Calculated properties

compound, space group, method, electronic DOS in a window of about ±0.4 eV centered on the Fermi energy [states/eV per atom]
Y6RuRh5, "Cmmm, No. 65", HSE06 hybrid DFT, 0.299